* RhSc₄Te [Pnma]: r²SCAN Bader volume averaged over Sc sites 14.1 Å3, Bader volume averaged over Rh sites 35.8 Å3, Bader volume averaged over Te sites 37.3 Å3
* Bi2Cu2ScO4Te2 [I4/mmm]: r2SCAN+rVV10 Bader volume averaged over Bi sites 20.2 Å3, Bader volume averaged over Cu sites 13.3 Å3, Bader volume averaged over Sc sites 8.8 Å3, Bader volume averaged over O sites 13.0 Å3, Bader volume averaged over Te sites 31.3 Å3
* RhMn₂Cr [P4/mmm]: r²SCAN Bader volume averaged over Cr sites 12.9 Å3, Bader volume averaged over Mn sites 12.2 Å3, Bader volume averaged over Rh sites 19.1 Å3
* Ni2Pt3O8 [C2/m]: r2SCAN+U Bader volume averaged over Ni sites 10.1 Å3, Bader volume averaged over Pt sites 12.5 Å3, Bader volume averaged over O sites 11.1 Å3